Computed values

## a-InGaZnO4 cooled at a rate of 3 × 10¹² K/s, O vacancy (charge +1; the missing O was bonded to 2 In and 1 Zn; nearest metals In at 2.0 Å, In at 2.1 Å, Zn at 2.1 Å, Ga at 2.9 Å and Zn at 3.4 Å)
r²SCAN results
remark: not checked against measurements; a learned potential made the glass; this form is never the stable one in HSE06
In, Ga and H hyperfine-induced ESR width (SD of the full spectrum about its centre): 351.8 mT
rms width of the whole ESR spectrum from In, Ga and H hyperfine coupling with the dominant nucleus omitted: 100.7 mT
spin participation number divided by the number of atoms in the cell (N ≈ 170): 0.056

## amorphous Ga2O3 (a-Ga2O3), O vacancy holding one H (charge 0; as H on metal; the missing O was bonded to 3 Ga; nearest metals Ga at 1.1 Å, Ga at 1.8 Å, Ga at 3.0 Å, Ga at 3.5 Å and Ga at 3.7 Å)
r²SCAN results
remark: not checked against measurements; a learned potential made the glass; this form is never the stable one in HSE06
In, Ga and H hyperfine-induced ESR width (SD of the full spectrum about its centre): 40.1 mT
rms width of the whole ESR spectrum from In, Ga and H hyperfine coupling with the dominant nucleus omitted: 7.9 mT
spin participation number divided by the number of atoms in the cell (N ≈ 180): 0.038